Calculated properties

| Compound | Case | Functional | Remark | Electric quadrupole interaction constant C_Q(⁶⁷Zn) [MHz] | EFG asymmetry parameter η |
|---|---|---|---|---|---|
| reduced-density amorphous InGaZnO4 (ρ = 5.53 g cm⁻³) | Zn atom (bonded to 4 O at 1.93 to 2.07 Å) (the higher in coupling of 2 such), pristine structure from quench run 7 | r²SCAN | such values missed their lab check; a learned potential made the glass | 20.2 | 0.50 |